{"compound": "(110)-oriented W with a (2×1) superstructure of O in threefold hollows (one O per two surface W atoms)", "system": "reaction [C4H9S]* + Hf(NMe2)4 → NMe2* + [C4H9S]Hf(NMe2)3 (Hf(NMe2)4 = tetrakis(dimethylamido)hafnium) at a full inhibitor layer of butanethiol (bound by BuSH → C4H9S* + ½ H2; 5.3 per nm²), 1.70 nm² supercell, gas pressure 10 Pa", "method": "transition-state theory on rev-vdW-DF2//r2SCAN+rVV10", "remark": "not checked against measurements; an inhibitor lifts off the surface, over an unknown barrier; from a constrained structure, not a true saddle; the final products' energy is unknown; with estimated vibrations", "log10(net TOF / s⁻¹) at 150 °C, without competing reactions": -76.8, "log10(net TOF / s⁻¹) at 250 °C, without competing reactions": -63.5, "log10(net TOF / s⁻¹) at 350 °C, without competing reactions": -54.4}